First-principles data

Within PET-OMat-S (machine-learned potential), SrCaAuP (space group Cm) is found to have a ΔEf of -0.89 eV/atom.
When bulk Se0.5Te0.5 (alloy, P3121) is measured, the optical gap is 0.75 eV (approximate, nominal composition, optical absorption). the TeSe(100) surface (space group P212121) (9.5 Å slab) was studied in HSE06, where its computed minimum direct energy gap equals 1.048 eV.
the NaICl2(11-20) surface (space group P63/mmc) (10.9 Å slab) was studied in HSE06, where its VBM depth below vacuum equals 6.64 eV.
Sc6As5Se (space group C2/m) was studied in PBEsol, where its lowest optical phonon frequency at Γ (imaginary shown as negative) equals 114.6 cm^-1.
Within PBEsol0, a niobium dopant on a tantalum site (Nb(Ta)) in ScGe2TaO8 (space group I-4) (1 out of 4) is found to have a computed largest energy gap near the Fermi level of 5.460 eV and a computed energy separation between the highest filled and lowest empty states of 5.460 eV.
Ca3PtGa3Sn2 (space group P31m) was studied in optB88-vdW, where its DOS within ~0.4 eV of EF equals 0.384 states/eV per atom.
Within HISS, RhAl3S6 (space group R-3) is found to have a computed energy gap of 2.49 eV.
Within vdW-DF2, TiZr2TaSe8 (space group P2/m) is found to have a ΔEf of -1.14 eV/atom.
Within PBEsol, an arsenic dopant on a nitrogen site (As(N)) (site 6 of 7) in Hf2Ti2Cr3N7 (space group R3m) (doped with 4.76% arsenic) (remark: doubtful: the cells may be in different spin or electronic states, so their differences needn't come from the stated change) is found to have a spin polarization ratio near the Fermi energy of -15.50 % and a total spin moment per cell of 11.72 μB.
Within PBEsol, a neutral carbon monovacancy (V(C)) in Ca2NiC2 (space group P-3m1) (30-atom supercell) is found to have a DOS within ~0.4 eV of EF of 0.529 states/eV per atom.
SrMo8C9 (space group R3m) (far configuration) was studied in r2SCAN, where its DOS within ~0.4 eV of EF equals 0.454 states/eV per atom.
the Mg3Zn2Sn(110) surface (space group P4/mmm) (7.0 Å slab) was studied in PBEsol, where its electron work function equals 4.00 eV.
the SrMnNiGe2(100) surface (space group I-4m2) (4.1 Å slab) was studied in r2SCAN, where its DOS within ~0.2 eV of EF equals 0.509 states/eV per atom, its spin polarization ratio near the Fermi energy equals -12.87 % and its maximum site-projected spin moment equals 4.055 μB.
Within HISS, a cobalt dopant on a platinum site (Co(Pt)) (12-fold site) in Sc2Pt3CuSi4 (space group P-4m2) (1 out of 12) is found to have a DOS within ~0.4 eV of EF of 0.340 states/eV per atom.
Within HSE06, Au substituting for Pd in Rb2PdH4 (space group P42/mnm) (1 in 8) is found to have an a-axis lattice constant of 5.937 Å, a c-axis lattice parameter of 8.685 Å, a ⟨dNN⟩ (dopant site, 4-fold coordination) of 1.629 Å and a relative variation of the volume per atom of 1.675 %.
Within PBEsol, Bi4YIn3O12 (space group P1) is found to have a threshold energy for strong absorption (10 per micrometer) of 3.103 eV, a reflectance at 589 nm of 21.39 %, an optical constant n at 589 nm of 2.720, an absorption index k at 589 nm of 0.000, an optical constant n at 193 nm of 1.936 and an absorption index k at 193 nm of 1.617.
A tin dopant on an indium site (Sn(In)) in Sc2Pd4ZnIn (space group R-3m) (1 out of 4) was studied in HSEsol, where its DOS within ~0.4 eV of EF equals 0.382 states/eV per atom.
Within HISS, the (010) surface of Rb2HOBr (space group P21/m) (6.6 Å film) is found to have a computed minimum direct energy gap of 4.921 eV.
Ti6CoNi2Pd3 (space group Cmmm) was studied in EAM (force field) (remark: doubtful: it relaxed to a cell whose proportions differ from the given one's by over 8%), where its average volume per atom equals 15.4 Å^3/atom.
A silicon dopant on a germanium site (Si(Ge)) (site 4 of 12) in ordered Sn0.25Ge0.75 (space group Cm) (1 out of 36) was studied in PBEsol, where its DOS within ~0.4 eV of EF equals 0.087 states/eV per atom.
Within AM05, Y3Pd2Al (space group P4/mmm) (remark: doubtful: it includes the strain energy of another functional's geometry) is found to have a ΔEf of -0.70 eV/atom.
A nickel dopant on a gold site (Ni(Au)) in Au2Cu (space group I4/mmm) (1 out of 18) was studied in LDA (remark: doubtful: the cells may differ in a second way, such as a distortion that only some of them made, so their differences needn't come from the stated change), where its DOS within ~0.4 eV of EF equals 0.314 states/eV per atom.
Within HSE06, a germanium dopant on a silicon site (Ge(Si)) (5-fold site) in SrNiSi3 (space group I4mm) (1 out of 27) is found to have a DOS within ~0.4 eV of EF of 0.274 states/eV per atom.
Hf3Ti2W (space group Cmmm) was studied in r2SCAN+SOC (remark: doubtful: the cell and its end members may not have kept one structure), where its energy of mixing ΔE_mix (reference states: Ti5W and Hf5W, both in space group Cmmm) equals 37.37 meV per atom.